Relaxed structures from a DFT study of OOH adsorbed on Mo(110) precovered with 4.5 N(CH3)2 per nm²

They can include metastable forms and reference structures, such as a clean host or a free molecule. Learned potentials proposed many of the starting structures, and made any amorphous part.

A slab (C10H31Mo64N5O2), relaxed in rev-vdW-DF2 with the first 32 atoms held:
112
Lattice="10.9074 0 0 -3.6358 10.2836 0 0 0 22.5" pbc="T T F"
Mo 0 0 6
Mo 2.727 0 6
Mo 5.454 0 6
Mo 8.181 0 6
Mo -0.909 2.571 6
Mo 1.818 2.571 6
Mo 4.545 2.571 6
Mo 7.272 2.571 6
Mo -1.818 5.142 6
Mo 0.909 5.142 6
Mo 3.636 5.142 6
Mo 6.363 5.142 6
Mo -2.727 7.713 6
Mo 0 7.713 6
Mo 2.727 7.713 6
Mo 5.454 7.713 6
Mo 0.909 1.285 8.226
Mo 3.636 1.285 8.226
Mo 6.363 1.285 8.226
Mo 9.089 1.285 8.226
Mo 0 3.856 8.226
Mo 2.727 3.856 8.226
Mo 5.454 3.856 8.226
Mo 8.181 3.856 8.226
Mo -0.909 6.427 8.226
Mo 1.818 6.427 8.226
Mo 4.545 6.427 8.226
Mo 7.272 6.427 8.226
Mo -1.818 8.998 8.226
Mo 0.909 8.998 8.226
Mo 3.636 8.998 8.226
Mo 6.363 8.998 8.226
Mo 7.267 2.564 10.434
Mo 0.931 5.134 10.443
Mo 3.614 5.141 10.434
Mo 6.371 5.136 10.449
Mo 9.094 5.119 10.449
Mo -0.001 7.709 10.448
Mo -3.603 10.276 10.444
Mo 5.429 0.006 10.498
Mo 1.838 2.569 10.484
Mo 4.528 2.586 10.489
Mo 9.993 2.578 10.458
Mo 2.698 7.726 10.486
Mo 5.426 7.732 10.457
Mo 8.15 7.746 10.471
Mo -0.861 10.265 10.486
Mo 4.573 10.252 10.483
Mo 0.915 1.255 12.54
Mo 9.097 1.253 12.524
Mo -0.925 6.431 12.486
Mo 4.523 6.428 12.536
Mo 7.285 6.4 12.533
Mo 6.404 1.292 12.55
Mo 5.518 3.847 12.552
Mo 1.835 6.419 12.643
Mo -0.038 3.779 12.674
Mo 2.652 3.904 12.656
Mo 8.196 3.917 12.676
Mo -1.843 8.937 12.668
Mo 3.684 9.001 12.703
Mo 0.926 9.086 12.792
Mo 3.614 1.368 12.893
Mo 6.355 8.98 12.864
H 5.399 6.382 14.335
N 9.519 3.86 14.449
O 1.12 7.491 14.413
N 4.398 0.144 14.509
N 3.226 3.009 14.517
N 4.875 8.515 14.498
N -3.064 9.015 14.501
H 6.369 1.131 14.625
H 5.351 3.444 14.676
H -1.227 5.96 14.746
H 1.037 0.793 14.79
H 9.266 1.769 14.758
H 0.219 7.291 14.756
H 7.706 6.925 14.901
H 1.177 2.771 15.024
C 4.8 7.122 14.977
H -0.968 9.43 15.148
C 5.617 0.539 15.213
C 4.386 3.548 15.237
H 3.744 6.839 15.175
C 9.328 2.711 15.337
C -1.255 5.019 15.336
C -3.118 10.246 15.309
C 7.891 7.879 15.429
H 8.277 0.108 15.478
H 10.404 0.278 15.53
C 2.127 3.047 15.502
H 4.227 4.606 15.507
O 1.999 7.491 15.633
C -0.092 9.908 15.589
H 2.472 9.921 15.591
C 4.725 9.326 15.718
H 8.39 2.811 15.919
H 2.016 4.07 15.911
H -0.333 4.959 15.946
H 5.364 6.986 15.92
H -2.026 7.797 15.921
H 8.782 5.113 16.018
H 5.378 1.192 16.073
H -0.741 2.595 16.055
H 4.567 2.992 16.177
H 7.142 7.977 16.232
H 0.476 9.162 16.179
H 3.227 0.438 16.267
H 3.825 8.998 16.265
H -2.589 10.121 16.271
H 2.323 2.362 16.352
H 5.579 9.175 16.4

A slab (C10H31Mo64N5O2), relaxed in rev-vdW-DF2 with the first 32 atoms held:
112
Lattice="10.9074 0 0 -3.6358 10.2836 0 0 0 22.5" pbc="T T F"
Mo 0 0 6
Mo 2.727 0 6
Mo 5.454 0 6
Mo 8.181 0 6
Mo -0.909 2.571 6
Mo 1.818 2.571 6
Mo 4.545 2.571 6
Mo 7.272 2.571 6
Mo -1.818 5.142 6
Mo 0.909 5.142 6
Mo 3.636 5.142 6
Mo 6.363 5.142 6
Mo -2.727 7.713 6
Mo 0 7.713 6
Mo 2.727 7.713 6
Mo 5.454 7.713 6
Mo 0.909 1.285 8.226
Mo 3.636 1.285 8.226
Mo 6.363 1.285 8.226
Mo 9.089 1.285 8.226
Mo 0 3.856 8.226
Mo 2.727 3.856 8.226
Mo 5.454 3.856 8.226
Mo 8.181 3.856 8.226
Mo -0.909 6.427 8.226
Mo 1.818 6.427 8.226
Mo 4.545 6.427 8.226
Mo 7.272 6.427 8.226
Mo -1.818 8.998 8.226
Mo 0.909 8.998 8.226
Mo 3.636 8.998 8.226
Mo 6.363 8.998 8.226
Mo 8.164 0.016 10.439
Mo 7.289 2.554 10.436
Mo 0.907 5.137 10.446
Mo 8.172 7.715 10.437
Mo 2.701 0.026 10.481
Mo 5.428 0.028 10.458
Mo 10.888 0.02 10.485
Mo 1.853 2.53 10.51
Mo -0.905 2.557 10.492
Mo 4.561 2.552 10.454
Mo 6.371 5.144 10.465
Mo 9.068 5.142 10.459
Mo 3.613 5.154 10.474
Mo 0.024 7.696 10.461
Mo 2.734 7.692 10.483
Mo 5.472 7.705 10.451
Mo 5.431 3.824 12.524
Mo 0.044 3.857 12.546
Mo -0.903 6.408 12.484
Mo 3.636 9.037 12.526
Mo 6.385 8.956 12.546
Mo 2.705 3.849 12.556
Mo -1.855 9.002 12.552
Mo 0.897 9.017 12.562
Mo 6.379 1.24 12.673
Mo 9.044 1.38 12.659
Mo 8.189 3.937 12.692
Mo 4.57 6.351 12.659
Mo 7.244 6.43 12.689
Mo 1.9 6.49 12.835
Mo 3.64 1.222 12.917
Mo 0.852 1.263 12.92
H -0.226 7.732 14.18
N 10.135 1.293 14.515
N 5.256 1.423 14.505
N 7.942 5.399 14.48
N 3.419 6.543 14.468
O 0.755 7.553 14.459
N 2.224 0.917 14.585
H 5.12 3.565 14.619
H -0.817 5.644 14.553
H 3.772 8.684 14.632
H -1.896 9.065 14.651
H 6.468 9.447 14.824
H -0.518 3.37 14.92
H 3.151 4.498 14.939
H 5.902 5.333 15.076
H 1.655 9.655 15.109
C 5.474 2.684 15.207
H 2.077 2.925 15.249
C -1.732 5.775 15.184
C 3.662 7.761 15.255
C -1.414 9.885 15.254
C 9.874 0.115 15.354
C 9.934 2.472 15.375
C 5.491 0.371 15.507
H 8.858 2.678 15.538
H 6.539 2.817 15.461
C 3.207 5.471 15.454
C 6.894 5.491 15.514
H -1.769 6.801 15.589
H -0.425 9.529 15.577
H 8.815 0.08 15.671
C 2.212 1.918 15.662
H 4.615 7.668 15.81
H 6.54 0.4 15.864
O 0.802 7.537 15.922
H 2.817 7.946 15.944
H -1.541 5.1 16.043
H 2.27 5.656 16.011
H 6.904 6.498 15.974
H 4.887 2.754 16.145
H 3.144 1.881 16.25
H 4.045 5.419 16.179
H -2.056 9.915 16.153
H 10.499 0.12 16.268
H 7.067 4.758 16.327
H 4.845 0.521 16.393
H 1.386 1.72 16.366
H -0.505 2.335 16.369

A slab (C10H30Mo64N5), relaxed in rev-vdW-DF2 with the first 32 atoms held:
109
Lattice="10.9074 0 0 -3.6358 10.2836 0 0 0 22.5" pbc="T T F"
Mo 0 0 6
Mo 2.727 0 6
Mo 5.454 0 6
Mo 8.181 0 6
Mo -0.909 2.571 6
Mo 1.818 2.571 6
Mo 4.545 2.571 6
Mo 7.272 2.571 6
Mo -1.818 5.142 6
Mo 0.909 5.142 6
Mo 3.636 5.142 6
Mo 6.363 5.142 6
Mo -2.727 7.713 6
Mo 0 7.713 6
Mo 2.727 7.713 6
Mo 5.454 7.713 6
Mo 0.909 1.285 8.226
Mo 3.636 1.285 8.226
Mo 6.363 1.285 8.226
Mo 9.089 1.285 8.226
Mo 0 3.856 8.226
Mo 2.727 3.856 8.226
Mo 5.454 3.856 8.226
Mo 8.181 3.856 8.226
Mo -0.909 6.427 8.226
Mo 1.818 6.427 8.226
Mo 4.545 6.427 8.226
Mo 7.272 6.427 8.226
Mo -1.818 8.998 8.226
Mo 0.909 8.998 8.226
Mo 3.636 8.998 8.226
Mo 6.363 8.998 8.226
Mo 8.16 0.014 10.441
Mo 4.566 2.558 10.448
Mo 7.292 2.558 10.437
Mo 0.904 5.134 10.442
Mo 8.178 7.713 10.45
Mo 2.695 0.033 10.485
Mo 5.421 0.024 10.468
Mo 10.889 0.023 10.49
Mo 1.852 2.53 10.499
Mo 9.999 2.558 10.491
Mo 6.373 5.149 10.475
Mo 3.63 5.152 10.464
Mo 9.077 5.151 10.471
Mo 0.018 7.703 10.45
Mo 2.739 7.695 10.461
Mo 5.476 7.707 10.454
Mo 2.714 3.807 12.543
Mo 5.438 3.824 12.522
Mo -1.828 8.988 12.538
Mo 0.919 8.979 12.544
Mo 3.631 9.024 12.526
Mo 0.041 3.856 12.55
Mo -0.826 6.427 12.553
Mo 6.362 8.954 12.554
Mo 6.366 1.236 12.668
Mo 9.036 1.376 12.665
Mo 8.208 3.96 12.701
Mo 4.538 6.352 12.68
Mo 7.238 6.443 12.681
Mo 1.862 6.495 12.7
Mo 3.607 1.241 12.918
Mo 0.838 1.268 12.921
N 10.121 1.3 14.53
N 5.224 1.368 14.507
N 7.936 5.436 14.491
N 3.231 6.451 14.462
N 2.201 0.832 14.589
H -0.823 5.83 14.588
H -2.043 9.01 14.597
H 5.135 3.496 14.668
H 3.058 4.358 14.797
H 3.566 8.55 14.761
H 6.463 9.453 14.832
H -0.629 3.391 14.906
H 1.611 9.589 14.991
H 5.903 5.257 15.075
C -1.765 5.875 15.2
C -1.437 9.765 15.177
C 5.447 2.604 15.254
H 2.014 2.804 15.335
C 3.396 7.616 15.334
H -0.435 9.346 15.342
C 9.885 0.119 15.37
C 9.905 2.472 15.395
C 3.068 5.307 15.364
C 5.433 0.281 15.467
H 6.51 2.71 15.536
C 6.883 5.458 15.522
H 8.829 2.619 15.615
H -1.882 6.893 15.615
H 8.833 0.08 15.712
C 2.174 1.787 15.708
H 6.475 0.278 15.847
H 2.121 5.379 15.935
H -1.531 5.193 16.045
H 6.833 6.458 15.998
H 4.278 7.486 15.995
H 2.504 7.78 15.971
H 3.903 5.236 16.092
H -1.967 9.763 16.149
H 4.839 2.658 16.181
H 10.533 0.123 16.27
H 4.762 0.386 16.344
H 3.11 1.754 16.291
H 7.09 4.719 16.324
H 1.355 1.543 16.406
H -0.473 2.368 16.362
